| formula | symmetry | system | theory | remark | result | expt. |
|---|---|---|---|---|---|---|
| BaNb2O6 | C2221 | (011) surface | HSE06, as a correction to r2SCAN | from the mean of two faces 0.9 eV apart; about 1.0 eV less on a face of like energy | EA (HSE06) 3.06 eV; HSE06 ionisation potential (IP) 7.66 eV | - |
| cubic BaSnO3 | - | (100) surface | HSE06, as a correction to r2SCAN | from the mean of two faces 2.0 eV apart | EA (HSE06) 3.16 eV; HSE06 ionisation potential (IP) 5.67 eV | BaSnO3 (Pm-3m): electron affinity = 3.91 eV, ionisation energy = 7.01 eV |
| TmAuW2O8 | P2/c | (010) surface | HSE06, as a correction to r2SCAN | 4f levels left out | EA (HSE06) 4.74 eV; ionization energy of the lowest-energy surface (HSE06) 7.71 eV | - |
| CaSmAlO4 | I4mm | (110) surface | HSE06, as a correction to r2SCAN | about 1.6 eV less on a face of like energy; 4f levels left out | EA (HSE06) 2.33 eV; ionization energy of the lowest-energy surface (HSE06) 7.23 eV | - |
| two-layer pseudowollastonite (CaSiO3) | - | (10-1) surface | HSE06, as a correction to r2SCAN | - | EA (HSE06) 1.98 eV; HSE06 ionisation potential (IP) 8.52 eV | - |
| Hf2GeSiO8 | I-4 | (001) surface | HSE06, as a correction to r2SCAN | - | EA (HSE06) 2.37 eV; HSE06 ionisation potential (IP) 8.85 eV | - |
| Li2CaO2 | P-3m1 | (10-11) surface | HSE06, as a correction to r2SCAN | about 0.3 eV less on a face of like energy | EA (HSE06) -1.45 eV; ionization energy of the lowest-energy surface (HSE06) 4.94 eV | - |
| CuZn2InSe4 | I-42m | (110) surface | HSE06, as a correction to r2SCAN | - | EA (HSE06) 4.41 eV; ionization energy of the lowest-energy surface (HSE06) 5.85 eV | - |
| α-Al2O3 | R-3c | (0001) surface | HSE06, as a correction to r2SCAN | about 0.6 eV more on a face of like energy | EA (HSE06) -0.76 eV; ionization energy of the lowest-energy surface (HSE06) 7.40 eV | Al2O3 (phase not stated): electron affinity = 1.35 eV |
| orthorhombic NdCrO3 | - | (121) surface | HSE06, as a correction to r2SCAN | 4f levels left out | EA (HSE06) 2.12 eV; HSE06 ionisation potential (IP) 6.52 eV | - |
| LaY3Sc4O12 | Pm | (12-1) surface | HSE06, as a correction to r2SCAN | - | EA (HSE06) 1.07 eV; HSE06 ionisation potential (IP) 7.25 eV | - |
| wolframite-type MgWO4 | - | (010) surface | HSE06, as a correction to r2SCAN+U | - | EA (HSE06) 3.17 eV; HSE06 ionisation potential (IP) 8.03 eV | - |
| PbMgO3 | R3c | (11-20) surface | HSE06, as a correction to r2SCAN | - | EA (HSE06) 6.03 eV; HSE06 ionisation potential (IP) 8.10 eV | - |
| SrV2O6 | Pnma | (001) surface | HSE06, as a correction to r2SCAN | - | EA (HSE06) 3.75 eV; HSE06 ionisation potential (IP) 8.24 eV | - |
| TmAuMo2O8 | Pmmn | (001) surface | HSE06, as a correction to r2SCAN | 4f levels left out | EA (HSE06) 4.01 eV; ionization energy of the lowest-energy surface (HSE06) 7.95 eV | - |
| CaNb3O6 | Immm | (101) surface | HSE06, as a correction to r2SCAN | - | EA (HSE06) 2.96 eV; ionization energy of the lowest-energy surface (HSE06) 3.45 eV | - |
| Sr3(AsO4)2 | R-3m | (0001) surface | HSE06, as a correction to r2SCAN | - | EA (HSE06) -0.48 eV; ionization energy of the lowest-energy surface (HSE06) 5.68 eV | - |
| Lu2MoO6 | C2/c | (110) surface | HSE06, as a correction to r2SCAN | about 1.5 eV less on a face of like energy | EA (HSE06) 5.59 eV; HSE06 ionisation potential (IP) 9.04 eV | - |
| Cd3SiO5 | P4/nmm | (101) surface | HSE06, as a correction to r2SCAN | - | EA (HSE06) 4.41 eV; HSE06 ionisation potential (IP) 6.93 eV | - |
| Y3ScO6 | R-3 | (21-34) surface | HSE06, as a correction to r2SCAN | about 0.3 eV less on a face of like energy | EA (HSE06) 0.02 eV; HSE06 ionisation potential (IP) 6.24 eV | - |
| TaON | C2/m | (110) surface | HSE06, as a correction to r2SCAN | - | EA (HSE06) 3.94 eV; HSE06 ionisation potential (IP) 7.34 eV | - |
| double perovskite Sr2AlTaO6 | Fm-3m | (100) surface | HSE06, as a correction to r2SCAN | from the mean of two faces 2.2 eV apart; about 0.6 eV more on a face of like energy | EA (HSE06) 0.64 eV; ionization energy of the lowest-energy surface (HSE06) 5.91 eV | - |
| trirutile ZnTa2O6 | - | (110) surface | HSE06, as a correction to r2SCAN | - | EA (HSE06) 3.91 eV; HSE06 ionisation potential (IP) 8.41 eV | - |
| Nd3FeO6 | Cmc21 | (110) surface | HSE06, as a correction to r2SCAN | 4f levels left out | EA (HSE06) 1.31 eV; HSE06 ionisation potential (IP) 5.59 eV | - |